DFT results

## Ge, substitutional chromium impurity, at the measured lattice, charge -1, spin 3/2, about C3v symmetry, nucleus: Ge with 4 Ge at 2.45 to 2.46 Å, 6.17 Å from the atom with the most spin, mean of 6 alike
HSE06 hybrid DFT results
remark: may be spin-contaminated; sensitive to the k-mesh; the isotropic part lacks core polarization
germanium-73 hyperfine tensor eigenvalue closest to zero: 1.00 MHz
principal HFCC A(⁷³Ge), intermediate in magnitude: 1.06 MHz
⁷³Ge A-tensor eigenvalue of largest magnitude: 2.13 MHz

## rutile GeO2 (P42/mnm, tetragonal), platinum on the germanium site, charge +1, spin 1/2, about D2h symmetry, nucleus: Ge with 6 O at 1.85 to 1.92 Å, 3.48 Å from the atom with the most spin, mean of 4 alike
HSE06 hybrid DFT results
remark: the isotropic part lacks core polarization
germanium-73 hyperfine tensor eigenvalue closest to zero: 1.97 MHz
principal HFCC A(⁷³Ge), intermediate in magnitude: 2.08 MHz
⁷³Ge A-tensor eigenvalue of largest magnitude: 2.14 MHz